Computed values

According to DFT (r2SCAN), a two-dimensional structure of Ge2SSe has an electron affinity of 3.20 eV.

According to DFT (r2SCAN), a (11-20)-oriented CoPt2Ni2 surface (#160) (d_slab = 6.6 Å) has a work function of 4.76 eV.

According to DFT (r2SCAN), TiTa3NbC4 (#8) has an energy of formation of -0.81 eV/atom.

According to HSE06+D3(BJ), TiOBr (Pmmn) has a density of states within about 0.4 eV of the Fermi level of 0.227 states/eV per atom.

According to PET-OMat-S (machine-learned potential), CaMgLa4Se5S (#6) has a shear modulus (Hill average) of 29.48 GPa, a Young's modulus (Hill average) of 76.00 GPa, a highest zone-centre vibration of the computed cell of 224.8 cm⁻¹, an energy of mixing from CaMgLa4S6 and CaMgLa4Se6 in the P2/m structure of 13.44 meV/atom, a Poisson's ratio (Hill average) of 0.289 and a longitudinal speed of sound in a polycrystal of 4.263 km/s.

According to HSE12, a (100)-oriented LaAg2Sn2 surface (#139) (d_slab = 4.5 Å) has a work function of 4.09 eV.

At the SevenNet-l3i5 (machine-learned potential) level, neutral interstitial niobium (Nb_i) in NbTe5 (#63) (in the niobium-rich limit, using a cell of 36 atoms) (remark: doubtful: it includes the strain energy of another functional's geometry) shows a defect formation energy of 1.16 eV.

At the DFT (PBEsol) level, a neutral palladium vacancy defect (Va_Pd) (site 3 of 4) in Ta2VPd9 (#123) (supercell size: 24 atoms, reference: pure elements) (remark: not the ground state) shows a defect formation energy of 2.38 eV.

At the DFT (r2SCAN) level, the (010) surface of LaPdZn2Si (Imm2) (8.6 Å film) shows a surface energy of 1.20 J/m2.

According to DFT (LDA), Si substituting for Ge (site 1 of 2) in ZrTiGe2O8 (P2) (1 in 4) (remark: doubtful: it includes the strain energy of another functional's geometry) has a substitution energy of -3.07 eV.

At the hybrid DFT (HSE06) level, a neutral Cl vacancy in TcF2Cl2 (Cmmm) (30-atom cell, from the pure elements) (remark: doubtful: it includes the strain energy of another functional's geometry) shows a defect formation energy of 1.97 eV.

According to vdW-DF3-opt1, neutral carbon in an interstitial position (C_i) in Ti3Pd5 (#72) (cell size N_atoms = 32) has a density of states within about 0.4 eV of the Fermi level of 0.760 states/eV per atom.

At the PBE0-1/3 level, Fr3MnO4 (#44) (remark: doubtful: the step to a band edge, which was taken from another method's bands, may not hold here) shows a calculated widest gap near the Fermi level of 4.951 eV and a calculated gap between filled and empty levels of 4.951 eV.

At the hybrid DFT (HSE06) level, a (110)-oriented TiWN surface (#109) (d_slab = 7.4 Å) (remark: doubtful: it includes the strain energy of another functional's geometry) shows a surface energy of 3.11 J/m2.

At the hybrid DFT (HSE06) level, a (10-10) thin film of TaAu5 (thickness ≈ 13 Å, indexed as {11-20} in the underlying hexagonal cell, Cu substituted for the outermost Au) shows a work function of 4.85 eV.

According to rVV10, beryllium replacing selenium (Be_Se) (site 2 of 2) in epsilon-indium(II) selenide (1 of 16 replaced) (remark: doubtful) has a substitution energy of 3.63 eV.

According to r2SCAN+D3(BJ), neutral interstitial zirconium (Zr_i) in ZrVAt6 (#162) (cell size N_atoms = 24) has a largest shift of a host atom of 0.196 Å.

At the PET-OMAD-S+D3(BJ) (machine-learned potential) level, InGaAl8P8Sb2 (C2) shows an energy of formation of -0.35 eV/atom.

According to DFT (r2SCAN), Hf3Co2NiSi3 (#156) has a density of states within about 0.4 eV of the Fermi level of 0.402 states/eV per atom.

At the HISS level, a two-dimensional structure of boron monoselenide (BSe) (#160) (layer count 2) shows a calculated band gap of 3.71 eV.

According to r2SCAN+SOC, neutral helium in an interstitial position (He_i) in Ir3B2 (#43) (cell size N_atoms = 30) has a density of states within about 0.4 eV of the Fermi level of 0.506 states/eV per atom.

At the EAM (force field) level, TaTi5 (#191) shows an elastic Debye temperature of 286.6 K.

At the PET-OMat-S (machine-learned potential) level, a (100)-oriented Ga6PAs5 surface (#5) (d_slab = 6.0 Å) shows a surface energy of 0.59 J/m2.

At the DFT (r2SCAN) level, a (11-20)-oriented CaCu3 surface (#166) (d_slab = 4.1 Å) shows a mean distance to the nearest neighbour of 2.489 Å, a distance between the film's outermost nuclei of 2.034 Å and a shortest distance between two atoms of 2.363 Å.

At the DFT (r2SCAN) level, a neutral boron vacancy defect (v_B) in Co8NiB2Si4 (#121) (supercell size: 30 atoms, reference: pure elements) shows a defect formation energy of 1.98 eV.

At the DFT (PBEsol) level, magnesium replacing manganese (Mg_Mn) in Rb2MnF5 (#123) (1 of 4 replaced) (remark: doubtful: the cell isn't fully relaxed) shows a net spin moment of the cell of 3.51 μB and a largest spin moment on one atom of 3.264 μB.

According to r2SCAN+D3(BJ), a neutral O vacancy (next to 1 Cu) in YCuO3 (Pnma) (40-atom cell, from the pure elements) has a defect formation energy of 1.93 eV.

At the hybrid DFT (HSE06) level, a (0001) film of TaNb2Co9 (about 12 Å thick (on the ordered crystal's own axes), with Ir for the outermost Co) shows a work function of 5.41 eV.

According to MS1, a neutral niobium-on-iron antisite defect (Nb_Fe) in Nb2FePtSn2 (#122) (supercell size: 24 atoms, reference: pure elements) (remark: doubtful: it includes the strain energy of another functional's geometry) has a defect formation energy of 3.39 eV.

According to DFT (PBEsol), selenium replacing sulfur (Se_S) (next to 1 Cd and 3 Hg) in MgCdHg3S5 (#160) (1 of 20 replaced) has a substitution energy of 0.09 eV.

According to HSE12, La3In2Ga2 (#12) has a calculated band gap of 0.00 eV.

At the DFT (PBEsol) level, CoNiCu2 (P3m1) shows a lattice constant a of 2.476 Å and a lattice constant c of 16.30 Å.